When NpNi4Cd in F-43m is calculated with r2SCAN, the net magnetic moment μ is 0.00 μB/atom.

When KCuNpS3 in Cmcm is calculated with r2SCAN, the bulk elastic modulus is 36 GPa.

We ran r²SCAN+rVV10 on Rb7LiC48Cl8 in Pm and found that its bulk elastic modulus is 83 GPa.

When TiBe2H2 in P6/mmm is calculated with PBE, the bulk elastic modulus is 134 GPa.

We ran HSEsol on Cs2BiInCl6 in C2/m and found that its theoretical minimum direct band gap is 2.22 eV, its ρ is 3.79 g/cm³ and its ΔE vs. competing phases is 81 meV atom⁻¹.

We ran HSE06 on Hg2CdO2 in C2/m and found that its theoretical band gap is 1.21 eV.

We ran DD-r²SCANH with spin-orbit coupling on ilmenite-type TlSbO3 in R-3 and found that its E_g^dir − E_g (DD-r2SCANH) is 0.25 eV.

We ran HSE06 on LaLuS3 in Pnma and found that its theoretical minimum direct band gap is 3.45 eV.

We ran PBE on AuIrF8 in P2/m and found that its formation energy per atom is -1.21 eV/atom.

When Na3YCl6 in R-3 is calculated with PBE, the ρ is 2.19 g/cm³, the ΔE vs. competing phases is -8 meV atom⁻¹ and the crystal binding energy relative to isolated atoms is 3.66 eV/atom.

When SrHSeBr in C2/m is calculated with HSE06, the theoretical band gap is 4.23 eV.

When NaAuCO3 in C2/c is calculated with r2SCAN, the formation energy per atom is -1.27 eV/atom.